{"formula": "Sc3Ru3As2P", "sg": "P-62m", "xc": "r2SCAN", "states at the Fermi level per eV per atom of its element (Sc 3d)": 0.34, "states at the Fermi level per eV per atom of its element (Ru 4d)": 0.39, "states at the Fermi level per eV per atom of its element (As 4s)": 0.007, "states at the Fermi level per eV per atom of its element (As 4p)": 0.041, "states at the Fermi level per eV per atom of its element (P 3p)": 0.16}
{"formula": "La2AgGa4Al3", "sg": "P-4m2", "xc": "r2SCAN", "states at the Fermi level per eV per atom of its element (La 5d)": 0.36, "states at the Fermi level per eV per atom of its element (La 4f)": 0.098, "states at the Fermi level per eV per atom of its element (Ag 4d)": 0.044, "states at the Fermi level per eV per atom of its element (Ga 4s)": 0.040, "states at the Fermi level per eV per atom of its element (Ga 4p)": 0.19, "states at the Fermi level per eV per atom of its element (Al 3p)": 0.10}